Relaxed structures from a DFT study of O2 adsorbed on hydroxylated monoclinic ZrO2(001), with 7.5 bridging OH per nm²

They can include metastable forms and reference structures, such as a clean host or a free molecule. Learned potentials proposed many of the starting structures, and made any amorphous part.

A slab (H16O74Zr32, net moment 2 μB), relaxed in r2SCAN+rVV10 with the first 36 atoms held:
122
Lattice="10.2553 0 0 0 10.4642 0 0 0 29" pbc="T T F"
H 3.344 1.965 5.001
H 8.471 1.965 5.001
H 3.344 7.197 5
H 8.47 7.197 5.002
O 3.894 1.322 5.456
O 9.021 1.323 5.457
O 3.893 6.554 5.456
O 9.021 6.554 5.457
H 0.603 0.282 5.557
H 5.73 0.278 5.562
H 0.602 5.511 5.561
H 5.73 5.51 5.561
O 4.349 3.903 5.783
O 9.478 3.904 5.783
O 4.349 9.136 5.783
O 9.477 9.136 5.783
O 1.222 0.825 6.076
O 6.349 0.824 6.078
O 1.222 6.057 6.077
O 6.349 6.056 6.077
Zr 3.026 5.014 6.702
Zr 8.153 5.014 6.702
Zr 3.026 10.246 6.702
Zr 8.154 10.246 6.702
Zr 5.121 2.435 6.93
Zr 10.249 2.435 6.93
Zr 5.122 7.667 6.93
Zr 10.249 7.667 6.93
O 1.74 3.493 7.247
O 6.868 3.492 7.246
O 1.74 8.725 7.247
O 6.868 8.724 7.247
O 3.649 1.244 8.036
O 8.777 1.244 8.037
O 3.649 6.476 8.036
O 8.777 6.476 8.037
O 4.069 3.925 8.339
O 9.196 3.925 8.339
O 4.069 9.157 8.34
O 9.197 9.157 8.339
O 0.862 1.637 8.843
O 5.988 1.639 8.845
O 0.862 6.87 8.844
O 5.989 6.87 8.844
Zr 2.496 2.8 9.241
Zr 7.624 2.799 9.24
Zr 2.496 8.032 9.241
Zr 7.624 8.032 9.24
Zr 4.758 0.224 9.676
Zr 9.887 0.223 9.676
Zr 4.758 5.455 9.675
Zr 9.886 5.456 9.675
O 1.31 4.28 9.996
O 6.439 4.28 9.995
O 1.312 9.513 9.998
O 6.441 9.516 9.992
O 3.187 1.337 10.629
O 8.316 1.336 10.629
O 3.187 6.569 10.628
O 8.315 6.568 10.627
O 3.659 3.877 10.923
O 8.786 3.878 10.923
O 3.659 9.111 10.925
O 8.789 9.11 10.922
O 0.404 0.93 11.567
O 5.529 0.927 11.569
O 0.404 6.163 11.564
O 5.529 6.159 11.565
Zr 2.091 4.992 11.877
Zr 7.219 4.991 11.876
Zr 2.094 10.226 11.88
Zr 7.219 10.223 11.876
Zr 4.347 2.424 12.315
Zr 9.473 2.422 12.314
Zr 4.347 7.654 12.312
Zr 9.479 7.657 12.312
O 0.87 3.561 12.692
O 6.001 3.557 12.692
O 0.879 8.79 12.692
O 6.009 8.779 12.678
O 2.77 1.297 13.226
O 7.891 1.295 13.224
O 2.766 6.53 13.223
O 7.902 6.526 13.22
O 3.21 3.982 13.504
O 8.338 3.98 13.507
O 3.218 9.217 13.513
O 8.343 9.213 13.503
O 5.072 1.77 14.339
O 10.2 1.766 14.327
O 5.081 6.991 14.321
O 10.208 6.998 14.331
Zr 1.714 2.784 14.614
Zr 6.845 2.784 14.617
Zr 1.719 8.02 14.618
Zr 6.851 8.007 14.604
Zr 3.802 0.226 14.872
Zr 8.929 0.22 14.859
Zr 3.804 5.455 14.856
Zr 8.935 5.451 14.858
O 0.507 4.428 15.432
O 5.634 4.432 15.426
O 5.642 9.645 15.392
O 0.506 9.664 15.426
O 2.442 1.315 15.785
O 7.598 1.322 15.791
O 7.6 6.548 15.786
O 2.477 6.56 15.79
H 1.124 4.994 15.93
H 6.253 5.006 15.915
H 1.123 10.25 15.905
H 6.248 10.201 15.913
O 2.952 3.9 16.082
O 8.081 3.896 16.088
O 2.957 9.134 16.096
O 8.079 9.126 16.083
H 8.626 3.246 16.539
H 3.497 8.478 16.544
H 8.619 8.48 16.544
H 3.505 3.273 16.552
O 4.894 1.012 17.578
O 5.152 2.176 17.759

A slab (H16O74Zr32, net moment 2 μB), relaxed in r2SCAN+rVV10 with the first 36 atoms held:
122
Lattice="10.2553 0 0 0 10.4642 0 0 0 29" pbc="T T F"
H 3.344 1.965 5.001
H 8.471 1.965 5.001
H 3.344 7.197 5
H 8.47 7.197 5.002
O 3.894 1.322 5.456
O 9.021 1.323 5.457
O 3.893 6.554 5.456
O 9.021 6.554 5.457
H 0.603 0.282 5.557
H 5.73 0.278 5.562
H 0.602 5.511 5.561
H 5.73 5.51 5.561
O 4.349 3.903 5.783
O 9.478 3.904 5.783
O 4.349 9.136 5.783
O 9.477 9.136 5.783
O 1.222 0.825 6.076
O 6.349 0.824 6.078
O 1.222 6.057 6.077
O 6.349 6.056 6.077
Zr 3.026 5.014 6.702
Zr 8.153 5.014 6.702
Zr 3.026 10.246 6.702
Zr 8.154 10.246 6.702
Zr 5.121 2.435 6.93
Zr 10.249 2.435 6.93
Zr 5.122 7.667 6.93
Zr 10.249 7.667 6.93
O 1.74 3.493 7.247
O 6.868 3.492 7.246
O 1.74 8.725 7.247
O 6.868 8.724 7.247
O 3.649 1.244 8.036
O 8.777 1.244 8.037
O 3.649 6.476 8.036
O 8.777 6.476 8.037
O 4.069 3.924 8.339
O 9.196 3.925 8.339
O 4.069 9.157 8.34
O 9.197 9.157 8.339
O 0.862 1.637 8.843
O 5.988 1.639 8.845
O 0.862 6.869 8.843
O 5.989 6.87 8.844
Zr 2.496 2.8 9.241
Zr 7.624 2.799 9.24
Zr 2.496 8.032 9.241
Zr 7.624 8.032 9.24
Zr 4.758 0.224 9.676
Zr 9.887 0.223 9.676
Zr 4.758 5.455 9.675
Zr 9.886 5.456 9.675
O 1.31 4.279 9.996
O 6.439 4.28 9.995
O 1.311 9.512 9.998
O 6.441 9.516 9.992
O 3.187 1.337 10.629
O 8.316 1.336 10.628
O 3.187 6.569 10.628
O 8.315 6.568 10.627
O 3.659 3.877 10.923
O 8.786 3.878 10.923
O 3.659 9.111 10.925
O 8.789 9.11 10.922
O 0.404 0.93 11.566
O 5.529 0.927 11.569
O 0.404 6.163 11.564
O 5.529 6.158 11.565
Zr 2.091 4.992 11.877
Zr 7.219 4.991 11.876
Zr 2.094 10.226 11.88
Zr 7.219 10.223 11.876
Zr 4.347 2.424 12.315
Zr 9.473 2.422 12.314
Zr 4.347 7.654 12.312
Zr 9.479 7.657 12.312
O 0.87 3.562 12.692
O 6.001 3.557 12.692
O 0.878 8.791 12.692
O 6.01 8.779 12.678
O 2.77 1.297 13.226
O 7.892 1.296 13.224
O 2.766 6.529 13.223
O 7.902 6.526 13.22
O 3.21 3.981 13.504
O 8.338 3.98 13.506
O 3.218 9.216 13.513
O 8.343 9.213 13.503
O 5.073 1.77 14.339
O 10.2 1.765 14.327
O 5.082 6.991 14.321
O 10.208 6.997 14.33
Zr 1.714 2.784 14.614
Zr 6.846 2.784 14.617
Zr 1.72 8.02 14.618
Zr 6.851 8.007 14.604
Zr 3.802 0.226 14.872
Zr 8.928 0.22 14.859
Zr 3.804 5.454 14.856
Zr 8.936 5.45 14.858
O 0.507 4.428 15.433
O 5.635 4.432 15.426
O 5.641 9.645 15.392
O 0.505 9.663 15.427
O 2.442 1.316 15.785
O 7.598 1.321 15.791
O 7.6 6.547 15.786
O 2.477 6.56 15.789
H 1.125 4.995 15.931
H 6.254 5.008 15.913
H 1.122 10.248 15.907
H 6.248 10.202 15.911
O 2.953 3.9 16.082
O 8.083 3.896 16.087
O 2.956 9.134 16.096
O 8.079 9.125 16.082
H 8.629 3.247 16.539
H 3.498 8.478 16.542
H 8.62 8.479 16.544
H 3.506 3.272 16.552
O 4.896 1.002 17.582
O 5.143 2.168 17.766

A slab (H16O74Zr32, net moment 2 μB), relaxed in r2SCAN+rVV10 with the first 36 atoms held:
122
Lattice="10.2553 0 0 0 10.4642 0 0 0 29" pbc="T T F"
H 3.344 1.965 5.001
H 8.471 1.965 5.001
H 3.344 7.197 5
H 8.47 7.197 5.002
O 3.894 1.322 5.456
O 9.021 1.323 5.457
O 3.893 6.554 5.456
O 9.021 6.554 5.457
H 0.603 0.282 5.557
H 5.73 0.278 5.562
H 0.602 5.511 5.561
H 5.73 5.51 5.561
O 4.349 3.903 5.783
O 9.478 3.904 5.783
O 4.349 9.136 5.783
O 9.477 9.136 5.783
O 1.222 0.825 6.076
O 6.349 0.824 6.078
O 1.222 6.057 6.077
O 6.349 6.056 6.077
Zr 3.026 5.014 6.702
Zr 8.153 5.014 6.702
Zr 3.026 10.246 6.702
Zr 8.154 10.246 6.702
Zr 5.121 2.435 6.93
Zr 10.249 2.435 6.93
Zr 5.122 7.667 6.93
Zr 10.249 7.667 6.93
O 1.74 3.493 7.247
O 6.868 3.492 7.246
O 1.74 8.725 7.247
O 6.868 8.724 7.247
O 3.649 1.244 8.036
O 8.777 1.244 8.037
O 3.649 6.476 8.036
O 8.777 6.476 8.037
O 4.069 3.925 8.339
O 9.196 3.925 8.339
O 4.069 9.157 8.34
O 9.197 9.157 8.339
O 0.862 1.637 8.844
O 5.989 1.638 8.844
O 0.861 6.87 8.844
O 5.989 6.87 8.844
Zr 2.496 2.8 9.241
Zr 7.624 2.8 9.24
Zr 2.496 8.032 9.241
Zr 7.624 8.032 9.241
Zr 4.758 0.224 9.676
Zr 9.887 0.223 9.676
Zr 4.758 5.456 9.676
Zr 9.886 5.456 9.676
O 1.31 4.28 9.996
O 6.438 4.28 9.996
O 1.312 9.513 9.998
O 6.44 9.514 9.994
O 3.187 1.337 10.628
O 8.316 1.337 10.628
O 3.187 6.569 10.628
O 8.315 6.569 10.628
O 3.659 3.879 10.923
O 8.786 3.879 10.923
O 3.66 9.111 10.926
O 8.789 9.11 10.923
O 0.404 0.93 11.567
O 5.531 0.929 11.565
O 0.404 6.163 11.565
O 5.53 6.161 11.566
Zr 2.092 4.993 11.877
Zr 7.219 4.993 11.877
Zr 2.094 10.226 11.881
Zr 7.219 10.223 11.876
Zr 4.348 2.423 12.313
Zr 9.473 2.422 12.312
Zr 4.347 7.656 12.314
Zr 9.479 7.657 12.313
O 0.871 3.561 12.691
O 6.001 3.56 12.693
O 0.879 8.79 12.694
O 6.007 8.783 12.684
O 2.77 1.299 13.224
O 7.892 1.295 13.222
O 2.768 6.53 13.225
O 7.901 6.527 13.222
O 3.211 3.983 13.503
O 8.338 3.98 13.506
O 3.218 9.218 13.514
O 8.342 9.212 13.504
O 5.075 1.767 14.327
O 10.198 1.767 14.325
O 5.081 6.991 14.328
O 10.209 6.998 14.333
Zr 1.714 2.783 14.611
Zr 6.846 2.781 14.616
Zr 1.722 8.018 14.62
Zr 6.85 8.009 14.61
Zr 3.803 0.228 14.872
Zr 8.933 0.218 14.857
Zr 3.806 5.45 14.859
Zr 8.935 5.451 14.859
O 0.508 4.428 15.431
O 5.636 4.426 15.431
O 0.511 9.665 15.426
O 5.642 9.653 15.408
O 2.43 1.306 15.778
O 7.598 1.316 15.787
O 7.599 6.547 15.788
O 2.477 6.554 15.791
H 1.127 4.998 15.925
H 6.255 5.002 15.918
H 6.263 10.231 15.888
H 1.129 10.259 15.893
O 2.957 3.888 16.081
O 8.085 3.892 16.086
O 2.964 9.131 16.097
O 8.085 9.124 16.083
H 8.635 3.244 16.534
H 3.511 8.475 16.537
H 8.627 8.478 16.543
H 3.499 3.252 16.554
O 4.942 1.418 17.428
O 5.513 0.83 18.312

A slab (H16O74Zr32, net moment 2 μB), relaxed in r2SCAN+rVV10 with the first 36 atoms held:
122
Lattice="10.2553 0 0 0 10.4642 0 0 0 29" pbc="T T F"
H 3.344 1.965 5.001
H 8.471 1.965 5.001
H 3.344 7.197 5
H 8.47 7.197 5.002
O 3.894 1.322 5.456
O 9.021 1.323 5.457
O 3.893 6.554 5.456
O 9.021 6.554 5.457
H 0.603 0.282 5.557
H 5.73 0.278 5.562
H 0.602 5.511 5.561
H 5.73 5.51 5.561
O 4.349 3.903 5.783
O 9.478 3.904 5.783
O 4.349 9.136 5.783
O 9.477 9.136 5.783
O 1.222 0.825 6.076
O 6.349 0.824 6.078
O 1.222 6.057 6.077
O 6.349 6.056 6.077
Zr 3.026 5.014 6.702
Zr 8.153 5.014 6.702
Zr 3.026 10.246 6.702
Zr 8.154 10.246 6.702
Zr 5.121 2.435 6.93
Zr 10.249 2.435 6.93
Zr 5.122 7.667 6.93
Zr 10.249 7.667 6.93
O 1.74 3.493 7.247
O 6.868 3.492 7.246
O 1.74 8.725 7.247
O 6.868 8.724 7.247
O 3.649 1.244 8.036
O 8.777 1.244 8.037
O 3.649 6.476 8.036
O 8.777 6.476 8.037
O 4.069 3.925 8.339
O 9.196 3.925 8.339
O 4.068 9.157 8.34
O 9.197 9.157 8.339
O 0.862 1.637 8.844
O 5.988 1.638 8.844
O 0.861 6.87 8.844
O 5.989 6.87 8.844
Zr 2.496 2.8 9.241
Zr 7.624 2.799 9.24
Zr 2.496 8.032 9.241
Zr 7.624 8.032 9.241
Zr 4.758 0.224 9.676
Zr 9.887 0.223 9.676
Zr 4.758 5.456 9.676
Zr 9.886 5.456 9.676
O 1.31 4.28 9.996
O 6.438 4.28 9.996
O 1.312 9.512 9.998
O 6.44 9.514 9.993
O 3.187 1.337 10.628
O 8.316 1.336 10.628
O 3.187 6.569 10.628
O 8.315 6.569 10.628
O 3.659 3.878 10.922
O 8.786 3.879 10.923
O 3.659 9.111 10.926
O 8.789 9.11 10.923
O 0.404 0.929 11.567
O 5.53 0.929 11.566
O 0.404 6.163 11.565
O 5.529 6.16 11.566
Zr 2.092 4.993 11.877
Zr 7.219 4.992 11.877
Zr 2.094 10.226 11.881
Zr 7.219 10.223 11.876
Zr 4.348 2.423 12.313
Zr 9.472 2.422 12.313
Zr 4.347 7.655 12.314
Zr 9.479 7.657 12.313
O 0.87 3.56 12.69
O 6.001 3.559 12.693
O 0.879 8.79 12.693
O 6.007 8.781 12.683
O 2.77 1.298 13.224
O 7.892 1.294 13.223
O 2.768 6.53 13.225
O 7.901 6.527 13.222
O 3.21 3.982 13.503
O 8.338 3.979 13.506
O 3.217 9.218 13.514
O 8.342 9.211 13.504
O 5.074 1.767 14.328
O 10.198 1.766 14.325
O 5.081 6.99 14.328
O 10.209 6.998 14.333
Zr 1.713 2.783 14.611
Zr 6.846 2.781 14.616
Zr 1.721 8.018 14.62
Zr 6.85 8.008 14.609
Zr 3.803 0.227 14.872
Zr 8.933 0.217 14.857
Zr 3.805 5.449 14.859
Zr 8.935 5.45 14.859
O 0.509 4.429 15.431
O 5.636 4.425 15.432
O 0.51 9.664 15.426
O 5.642 9.652 15.406
O 2.428 1.305 15.778
O 7.598 1.315 15.788
O 7.599 6.546 15.788
O 2.476 6.553 15.791
H 1.127 4.999 15.924
H 6.255 5 15.919
H 6.263 10.229 15.888
H 1.129 10.26 15.892
O 2.958 3.887 16.08
O 8.085 3.892 16.086
O 2.965 9.13 16.097
O 8.084 9.124 16.083
H 8.633 3.244 16.536
H 3.512 8.473 16.535
H 8.626 8.477 16.543
H 3.5 3.251 16.553
O 4.93 1.398 17.41
O 5.401 0.792 18.339

A slab (H16O74Zr32, net moment 2 μB), relaxed in r2SCAN+rVV10 with the first 36 atoms held:
122
Lattice="10.2553 0 0 0 10.4642 0 0 0 29" pbc="T T F"
H 3.344 1.965 5.001
H 8.471 1.965 5.001
H 3.344 7.197 5
H 8.47 7.197 5.002
O 3.894 1.322 5.456
O 9.021 1.323 5.457
O 3.893 6.554 5.456
O 9.021 6.554 5.457
H 0.603 0.282 5.557
H 5.73 0.278 5.562
H 0.602 5.511 5.561
H 5.73 5.51 5.561
O 4.349 3.903 5.783
O 9.478 3.904 5.783
O 4.349 9.136 5.783
O 9.477 9.136 5.783
O 1.222 0.825 6.076
O 6.349 0.824 6.078
O 1.222 6.057 6.077
O 6.349 6.056 6.077
Zr 3.026 5.014 6.702
Zr 8.153 5.014 6.702
Zr 3.026 10.246 6.702
Zr 8.154 10.246 6.702
Zr 5.121 2.435 6.93
Zr 10.249 2.435 6.93
Zr 5.122 7.667 6.93
Zr 10.249 7.667 6.93
O 1.74 3.493 7.247
O 6.868 3.492 7.246
O 1.74 8.725 7.247
O 6.868 8.724 7.247
O 3.649 1.244 8.036
O 8.777 1.244 8.037
O 3.649 6.476 8.036
O 8.777 6.476 8.037
O 4.068 3.925 8.34
O 9.197 3.925 8.339
O 4.069 9.157 8.339
O 9.196 9.157 8.339
O 0.862 1.637 8.843
O 5.989 1.638 8.844
O 0.862 6.869 8.844
O 5.989 6.87 8.844
Zr 2.496 2.8 9.241
Zr 7.624 2.8 9.24
Zr 2.496 8.032 9.24
Zr 7.624 8.031 9.24
Zr 4.758 0.224 9.675
Zr 9.886 0.224 9.676
Zr 4.758 5.456 9.676
Zr 9.887 5.455 9.676
O 1.312 4.28 9.998
O 6.44 4.283 9.993
O 1.31 9.512 9.996
O 6.438 9.512 9.996
O 3.187 1.337 10.628
O 8.315 1.337 10.627
O 3.187 6.569 10.628
O 8.316 6.568 10.628
O 3.659 3.879 10.926
O 8.789 3.878 10.923
O 3.659 9.11 10.922
O 8.786 9.111 10.923
O 0.404 0.931 11.565
O 5.53 0.928 11.565
O 0.404 6.162 11.567
O 5.53 6.161 11.567
Zr 2.095 4.994 11.881
Zr 7.219 4.99 11.876
Zr 2.092 10.226 11.877
Zr 7.219 10.224 11.877
Zr 4.347 2.422 12.314
Zr 9.479 2.425 12.313
Zr 4.348 7.656 12.314
Zr 9.472 7.654 12.313
O 6.008 3.549 12.682
O 0.881 3.557 12.693
O 0.87 8.793 12.69
O 6.001 8.792 12.694
O 2.767 1.298 13.225
O 7.902 1.294 13.221
O 2.771 6.53 13.224
O 7.891 6.527 13.223
O 3.219 3.986 13.516
O 8.343 3.979 13.503
O 3.21 9.215 13.502
O 8.338 9.212 13.506
O 5.082 1.756 14.325
O 10.21 1.766 14.332
O 5.072 7.002 14.334
O 10.197 6.999 14.325
Zr 1.721 2.787 14.62
Zr 6.851 2.775 14.608
Zr 1.711 8.016 14.61
Zr 6.846 8.014 14.617
Zr 3.805 0.218 14.858
Zr 8.936 0.218 14.858
Zr 3.802 5.461 14.873
Zr 8.93 5.45 14.858
O 0.508 4.432 15.424
O 5.642 4.416 15.4
O 0.511 9.662 15.432
O 5.636 9.658 15.432
O 2.477 1.321 15.791
O 7.601 1.315 15.787
O 2.421 6.535 15.777
O 7.599 6.551 15.789
H 1.127 5.03 15.887
H 6.251 4.985 15.905
H 1.129 10.233 15.924
H 6.255 10.233 15.92
O 2.962 3.9 16.1
O 8.082 3.893 16.084
O 2.961 9.117 16.08
O 8.086 9.126 16.086
H 3.511 3.24 16.533
H 8.625 3.246 16.542
H 3.518 8.476 16.53
H 8.63 8.477 16.539
O 4.832 6.465 17.43
O 4.517 5.918 18.457
